- Ag2WTe4 (I-42m): r2SCAN+rVV10 electron band mass 0.65 m_0
- Zn5S2Te3 (I-4m2): PBEsol+D3(BJ) volume 23.4 Å^3/atom
- CdMg2Zn2STe4 (Cm): MACE-MPA-0 (machine-learned potential) transverse acoustic velocity vT in polycrystalline form 1.919 km s⁻¹, Debye temperature (elastic) 204.3 K
- Fe2CoSn3 (Cmmm): PBEsol near-Fermi-level density of states (DOS, window half-width ≈ 0.2 eV) 0.818 states/eV per atom, degree of spin polarisation around EF -54.01 %, G_Hill 62.14 GPa, Young's modulus (Voigt–Reuss–Hill average) 161.8 GPa, maximum atom-resolved spin moment 1.500 Bohr magnetons, Poisson's ratio (Voigt–Reuss–Hill average) 0.302